Calculated properties

Within HISS, a defect pair of N on a lattice site and B on a lattice site (N_Ge–B_Ge) in Ge (germanium) (μ_tot(q = 0) = 0 μB, μ_tot(q = -1) = 1 μB) (remark: the pair isn't bound at some charges; such values missed their lab check) is found to have a reorganisation energy λ for q = 0, starting at the q = -1 equilibrium geometry of 0.10 eV, a Huang–Rhys factor on the q = 0 potential energy surface, starting from the q = -1 structure of 4.5, a 1D effective phonon energy ħΩ, charge 0, 0/-1 CCD of 23 meV, a reorganisation energy λ for q = -1, starting at the q = 0 equilibrium geometry of 0.08 eV, a Huang–Rhys factor on the q = -1 potential energy surface, starting from the q = 0 structure of 4.0 and a 1D effective phonon energy ħΩ, charge -1, 0/-1 CCD of 21 meV.
Within DFT-r2SCAN, Bi substituting for Y (Bi_Y) in C-type yttrium oxide (6-coordinate Y site, mean Y–O bond length 2.28 Å, spin-only moments 1 μB (charge -1) and 0 μB (charge -2), charge -1 in a higher-lying local minimum) (remark: one charge is never the lowest (negative U); the host also self-traps holes; such values missed their lab check) is found to have an emission FWHM at 0 K for hole capture in charge state -2 of 0.44 eV.
An ordered monolayer of the thiol C6H6S (R-SH → RS* + ½ H2, R = phenyl) on bare (111)-oriented palladium surface (3.81 molecules/nm², 2 per cell) was studied in optB88-vdW on rev-vdW-DF2 geometries (remark: this kind of calculation missed its lab check; r2SCAN+rVV10's magnetism here may be an artefact; such changes were mostly too negative; noisy by about 0.05 eV), where its work function change upon coating equals -1.60 eV.
2H-WSe2 (P63/mmc) with Br on 6.25% of the Se sites (2.0×10²¹ cm⁻³) (bulk layered crystal, periodic array of neutral dopants, at the undoped r2SCAN+rVV10 lattice, no spin-orbit coupling) was studied in LAK on r²SCAN+rVV10 geometries (remark: not checked against measurements), where its dopant-induced energy shift of the lowest level arising from conduction-band-edge splitting in the majority-spin channel equals -0.647 eV, its spectral weight of the lowest-energy component of the split conduction band edge Ec for majority-spin electrons equals 19 %, its change in energy on doping of the second-lowest component of the split majority-spin conduction band edge equals -0.224 eV, its w2 of the split conduction band minimum (majority spin) equals 55 %, its doping shift of the third-lowest level of the split conduction-band edge in the majority-spin channel equals 0.210 eV and its percentage spectral weight of the third-lowest split CBM level, majority-spin channel equals 14 %.
An O atom (bonded to 3 Al at 1.81 to 1.88 Å; 5.4 Å from the defect's centre; 3.2 Å into the amorphous Al2O3 from the interface at the Ga face (0001) of GaN) at an O vacancy (charge 0; 1.1 Å into the amorphous Al2O3 from the interface at the Ga face (0001) of GaN) in a stack of Al2O3 on GaN(0001) was studied in r²SCAN ΔSCF on HSE06 geometries (remark: atoms' shifts narrowly missed their lab check; one small model of the interface; the glass has partly ordered; not converged with the cell's size), where its O 1s CLS vs. mean BE inside defect-free a-Al₂O₃ equals -0.50 eV.
the aqueous cleavage of the Si-H bond of SiH2(OH)-H by water (3 further explicit waters, in pure water, associative path) was studied in ωB97M-V/SMD//B3LYP-D4 (remark: this method missed its lab check), where its largest free energy barrier at 25 °C measured from the reactants or any preceding minimum equals 108.4 kJ mol⁻¹ and its log10 of the Eyring rate constant per bond (s⁻¹) in pure water at 25 °C equals -6.2.
Al on Hf's site next to W on Hf's site in HfZrO4 (Pc) (polar orthorhombic phase, Hf and Zr in alternate (001) planes, charge 0, spin 1/2, about C1 symmetry, nucleus: Al with 6 O at 1.89 to 2.13 Å, part of the defect, 3.76 Å from the atom with the most spin) was studied in r²SCAN on HSE06 geometries (remark: the isotropic part lacks core polarization), where its isotropic component of the aluminum-27 hyperfine interaction equals -0.36 MHz and its ²⁷Al anisotropic hyperfine constant b (A∥ = a + 2b) equals 0.36 MHz.
Within r²SCAN with half a core hole, an O atom (neighbours Zn at 1.90 Å (which has 3 O), Zn at 1.95 Å (4 O), Zn at 1.98 Å (4 O), Zn at 2.09 Å (4 O); 2.61 Å from the defect) at an O vacancy (charge +2; the missing O was bonded to 2 In and 2 Zn; nearest metals Zn at 2.1 Å, In at 2.2 Å, In at 2.6 Å, Zn at 2.8 Å and Zn at 3.1 Å) in amorphous oxide with a metal composition of In:Ga:Zn = 5:1:6 (remark: such values missed their lab check; a learned potential made the glass) is found to have a defect-induced shift of the same atom's O K-edge onset of -0.15 eV and an O K-edge absorption centroid shift relative to the same atom without the defect of -0.14 eV.